C14H9Cl2N3O3S (P-1) | r2SCAN+rVV10 | carbon 2p occupation number per atom: 2.6 | centroid of the occupied C 2p PDOS (E_VBM = 0): -5.35 eV | hydrogen 1s occupation number per atom: 0.6 | centroid of the occupied H 1s PDOS (E_VBM = 0): -6.57 eV | oxygen 2p occupation number per atom: 4.4 | centroid of the occupied O 2p PDOS (E_VBM = 0): -4.11 eV
Rh3TaLa2Ge4 (P-4m2) | r2SCAN meta-GGA | rhodium 4d occupation number per atom: 8.3 | occupied Rh 4d band center relative to the Fermi level: -2.63 eV | germanium 4s occupation number per atom: 1.3 | occupied Ge 4s band center relative to the Fermi level: -8.99 eV | germanium 4p occupation number per atom: 2.8 | occupied Ge 4p band center relative to the Fermi level: -3.21 eV
langasite-type Ba3Zn3TeO14P2 | r2SCAN meta-GGA | tellurium 5s occupation number per atom: 0.7 | centroid of the occupied Te 5s PDOS (E_VBM = 0): -9.09 eV | tellurium 5p occupation number per atom: 1.2 | centroid of the occupied Te 5p PDOS (E_VBM = 0): -5.01 eV | oxygen 2p occupation number per atom: 5.2 | centroid of the occupied O 2p PDOS (E_VBM = 0): -2.76 eV
Au3PtIr2La6 (C2/m) | r2SCAN meta-GGA | platinum 5d occupation number per atom: 9.0 | occupied Pt 5d band center relative to the Fermi level: -3.57 eV | gold 5d occupation number per atom: 9.6 | occupied Au 5d band center relative to the Fermi level: -5.01 eV
Y5Rh6In (Immm) | r2SCAN meta-GGA | yttrium 4d occupation number per atom: 2.0 | occupied Y 4d band center relative to the Fermi level: -2.72 eV | rhodium 4d occupation number per atom: 8.4 | occupied Rh 4d band center relative to the Fermi level: -2.54 eV | indium 5s occupation number per atom: 1.1 | occupied In 5s band center relative to the Fermi level: -6.54 eV
Pb3CoZr5 (P63/mcm) | r2SCAN meta-GGA | zirconium 4d occupation number per atom: 3.1 | occupied Zr 4d band center relative to the Fermi level: -1.70 eV | cobalt 3d occupation number per atom: 7.7 | occupied Co 3d band center relative to the Fermi level: -2.44 eV | lead 6s occupation number per atom: 1.5 | occupied Pb 6s band center relative to the Fermi level: -9.19 eV
AgCa2Sb2 (C2/m) | r2SCAN+rVV10 | silver 4d occupation number per atom: 9.9 | occupied Ag 4d band center relative to the Fermi level: -5.37 eV | antimony 5s occupation number per atom: 1.8 | occupied Sb 5s band center relative to the Fermi level: -9.65 eV | antimony 5p occupation number per atom: 4.5 | occupied Sb 5p band center relative to the Fermi level: -2.75 eV
Zn8Pd4Ba (I4/mmm) | r2SCAN meta-GGA | barium 5p occupation number per atom: 6.0 | occupied Ba 5p band center relative to the Fermi level: -13.58 eV | palladium 4d occupation number per atom: 9.6 | occupied Pd 4d band center relative to the Fermi level: -3.37 eV | zinc 3d occupation number per atom: 10 | occupied Zn 3d band center relative to the Fermi level: -7.58 eV